With HSE06 ΔSCF on r2SCAN+rVV10 geometries, we obtain for a surface Ti atom (bonded to 5 O, and to Cl of the adsorbate; 0.7 Å below the adsorbate-free surface's top heavy atom) beside intact adsorbed AlMe2Cl on clean anatase TiO2(101) (coverage 0.86 × 10¹⁴ cm⁻²) (remark: its lab check passed, but had no case like this; less sure, as electrons probably drifted into a level that the hole pulls down; less sure for a transition metal in a compound) a titanium 2p3/2 core-electron binding energy shift (ΔCEBE) from the same level in the substrate of -0.02 eV.
With HSE06 on r2SCAN geometries, we obtain for an O atom (bonded to 2 In and 1 Ga; to 2 In and 2 Ga without the defect; 1.45 Å from the defect) at an O vacancy (charge +2; the missing O was bonded to 2 In and 1 Ga; nearest metals In at 2.0 Å, Ga at 2.1 Å, Ga at 2.5 Å, In at 2.7 Å and Ga at 3.3 Å) in a-InGaZnO4 (cooling rate 3 K/ps) (remark: such values missed their lab check; a learned potential made the glass) a ¹⁷O quadrupole coupling constant (C_Q) of 5.10 MHz.
With HSE06 on r2SCAN geometries, we obtain for a Zn atom (bonded to 4 O at 1.94 to 2.17 Å) in amorphous gallium-zinc oxide (1:1 Ga:Zn) (non-defective cell, melt-quench realization 8) (remark: such values missed their lab check; a learned potential made the glass) a ⁶⁷Zn quadrupolar coupling constant C_Q of 22.5 MHz.
With DFT-r2SCAN, we obtain for an O atom (neighbours Ga at 1.99 Å (which has 5 O), In at 2.15 Å (5 O), In at 2.19 Å (4 O), In at 2.19 Å (3 O); 2.84 Å from the defect) at an O vacancy holding one H (charge -1; as H on metal; the missing O was bonded to 4 In; nearest metals In at 2.0 Å, In at 2.2 Å, In at 2.4 Å, In at 2.6 Å and Ga at 3.4 Å) in amorphous indium-gallium oxide (2:1 In:Ga) (remark: not checked against measurements; a learned potential made the glass; it may ionize in a larger cell; metals trap two of the electrons, and in HSE06 such forms are almost never as stable as charge +1; includes a lasting rearrangement of the glass; without the cell's charged background, about 0.2 eV higher per unit of positive charge; with the core hole its sign may differ) an initial-state oxygen 1s core-electron binding energy minus its mean value in the film without defects of 0.43 eV and an initial-state O 1s core-level binding energy shift relative to the same atom in the defect-free structure of 0.92 eV.
Calculations on the reaction Si-H + HBr → Si-Br + H2 of one molecule with one Si-H bond in hydrogenated amorphous silicon, with 10% H (modelled as H12Si108) (mean over 2 typical bonds) with r2SCAN on r2SCAN+rVV10 geometries (remark: barely checked against measurements; a learned potential made the glass; some cells of the glass have a lower form; probably about 0.2 eV too low, to judge by coupled cluster on molecules; the molecule may have easier ways to react) yield an energy of the transition state with respect to the separated reactants (free molecule and glass) of 1.59 eV.
Calculations on chromium impurity atoms dissolved in Ni2Al3 (space group P-3m1, trigonal) (chemical-potential range limited by precipitation of the pure elements or by vacancies forming spontaneously, without other compounds as competing phases) with RPBE on r2SCAN geometries (remark: the same calculation in r2SCAN missed its lab check; this route is in doubt) yield a Ni-rich equilibrium activation enthalpy of diffusion via V_Ni, with its most stable site as the zero of energy of 5.35 eV, an equilibrium Ea for Al-vacancy-assisted diffusion from the ground-state site, Ni-rich of 2.36 eV, an equilibrium Ea for Ni-vacancy-assisted diffusion from the ground-state site, Al-rich of 2.41 eV and an Al-rich equilibrium activation enthalpy of diffusion via V_Al, with its most stable site as the zero of energy of 4.38 eV.
With transition-state theory on RPBE with r2SCAN+rVV10's prefactor, we obtain for a single Sb atom adsorbed at an A-type, square-microfaceted step of Zn(0001) (remark: the same calculation in r2SCAN+rVV10 missed its lab check on barriers) a Γ_hop per path for step descent at 25 °C of 8.4e+10 s⁻¹.
With HISS, we obtain for an O vacancy near the interface of SiO2 on Si(110) (4.3 Å into the amorphous SiO2 from interface 1, at a site bonded to 2 Si, Fermi level at the VBM of Si, against O2 molecules) (remark: one site in one model; not checked against measurements) a ΔHf (q = +2) of 8.12 eV, a ΔHf (q = +1) of 8.04 eV and a ΔHf (q = 0) of 5.86 eV.